Calculated properties

crystal; space group; functional; bulk modulus [GPa]
cubic CdO8V4Zn; F-43m, no. 216; SevenNet-l3i5 (machine-learned potential); 145
monoclinic Bi4CaMg4Yb; C2/m, no. 12; SevenNet-0 (machine-learned potential); 28